First-principles data

Q: What does r²SCAN+U give for monoclinic MgMn2V4O12 [C2, no. 5]?
A: The bulk-to-shear modulus ratio is 2.91, the longitudinal wave speed cL is 5.86 km/s, the sound velocity vT (shear mode) is 2.85 km/s, the mean acoustic wave velocity is 3.20 km/s, the θD is 404 K and the minimum lattice thermal conductivity is 1.2 W m-1 K-1.

Task: estimate the DFT (r2SCAN) result for orthorhombic LiNb3Cl8 [Cmce, no. 64].
Answer: bulk-to-shear modulus ratio 1.81, longitudinal wave speed cL 3.59 km/s, sound velocity vT (shear mode) 2.03 km/s, mean acoustic wave velocity 2.26 km/s, θD 233 K and minimum lattice thermal conductivity 0.51 W m-1 K-1

Task: estimate the DFT (r2SCAN) result for V2MnFeIr2Al2 [P-4m2] (remark: metallic, and in good metals electrons carry most of the heat).
Answer: bulk-to-shear modulus ratio 1.91, longitudinal wave speed cL 6.07 km/s, sound velocity vT (shear mode) 3.37 km/s, mean acoustic wave velocity 3.76 km/s, θD 478 K and minimum lattice thermal conductivity 1.3 W m-1 K-1

Q: What does DFT (r2SCAN) give for monoclinic Hf3Cu4Zn2 [C2/m, no. 12] (remark: metallic, and in good metals electrons carry most of the heat)?
A: The bulk-to-shear modulus ratio is 3.22, the longitudinal wave speed cL is 3.87 km/s, the sound velocity vT (shear mode) is 1.81 km/s, the mean acoustic wave velocity is 2.04 km/s, the θD is 245 K and the minimum lattice thermal conductivity is 0.68 W m-1 K-1.

Q: What does DFT (r2SCAN) give for monoclinic La3Co2Zn2 [C2/m, no. 12] (remark: metallic, and in good metals electrons carry most of the heat)?
A: The bulk-to-shear modulus ratio is 3.26, the longitudinal wave speed cL is 3.35 km/s, the sound velocity vT (shear mode) is 1.56 km/s, the mean acoustic wave velocity is 1.76 km/s, the θD is 182 K and the minimum lattice thermal conductivity is 0.43 W m-1 K-1.

Task: estimate the r²SCAN+U+rVV10 result for K2MoOCl5 [Pnma].
Answer: bulk-to-shear modulus ratio 1.87, longitudinal wave speed cL 3.39 km/s, sound velocity vT (shear mode) 1.90 km/s, mean acoustic wave velocity 2.11 km/s, θD 217 K and minimum lattice thermal conductivity 0.48 W m-1 K-1

Q: What does DFT (r2SCAN) give for rhombohedral Ni2AgSn4 [R-3m, no. 166] (remark: metallic, and in good metals electrons carry most of the heat)?
A: The bulk-to-shear modulus ratio is 2.14, the longitudinal wave speed cL is 4.19 km/s, the sound velocity vT (shear mode) is 2.25 km/s, the mean acoustic wave velocity is 2.51 km/s, the θD is 276 K and the minimum lattice thermal conductivity is 0.66 W m-1 K-1.

Task: estimate the DFT (r2SCAN) result for monoclinic La2Ti3O9 [P2_1, no. 4].
Answer: bulk-to-shear modulus ratio 2.83, longitudinal wave speed cL 5.11 km/s, sound velocity vT (shear mode) 2.50 km/s, mean acoustic wave velocity 2.81 km/s, θD 346 K and minimum lattice thermal conductivity 0.96 W m-1 K-1